Computed values

GeSi5 in P2/c, (010) surface, 10.9 Å film, hydrogen-capped; HISS; calculated minimum direct band gap: 2.076 eV
trigonal Ti3NbAl2C2 in P3m1, no. 156, neutral niobium-on-titanium antisite defect (site 3 of 3), cell size N_atoms = 32; PBEsol; N(E) within ~0.4 eV of E_F: 0.357 states/eV per atom
monoclinic CdSnGe2O6 in C2/c, no. 15; SG4; calculated minimum direct band gap: 1.314 eV
tetragonal RbMgSb(1 0 0) slab in P4/nmm, no. 129, 12.1 Å thick; r²SCAN+D3(BJ); IP: 3.59 eV
ZrTiPd6 in P63/mmc; PBEsol; E_form: -0.76 eV per atom
orthorhombic Hf3TiMn3Ir in Pmmm, no. 47; PBEsol; density ρ: 12.90 g/cm^3; average distance from each atom to its closest neighbor: 2.624 Å; a: 3.128 Å; b-axis length: 4.439 Å; unit-cell parameter c: 8.716 Å; average distance d_avg from Hf to the 8 nearest atoms: 2.711 Å
trigonal Ta5CdSe12 in P3, no. 143, close dopant pair; HSE06+D3(BJ); N(E) within ~0.4 eV of E_F: 0.522 states/eV per atom
tetragonal Pt2ZnGa2(1 0 0) slab in P4/mbm, no. 127, 13.9 Å thick; optPBE-vdW; N(E) within ~0.2 eV of E_F: 0.374 states/eV per atom
tetragonal RbK2OsO4(1 0 0) slab in I-4m2, no. 119, 15.8 Å thick; HSE06; EA: 3.49 eV
Au14CuGe in Amm2, neutral Au vacancy (site 1 of 7), 32-atom cell, from the pure elements; SevenNet-0 (machine-learned potential) (remark: doubtful: it relaxed to a cell whose proportions differ from the given one's by over 8%); formation energy: 0.21 eV
tetragonal Ca2HfPt7P3 in I-4m2, no. 119, neutral vacant platinum site (site 4 of 4), cell size N_atoms = 26; HSE06; N(E) within ~0.4 eV of E_F: 0.248 states/eV per atom
orthorhombic RuCoCu2Al5(0 1 0) slab in Imm2, no. 44, 12.3 Å thick; PBEsol; workfunction: 4.26 eV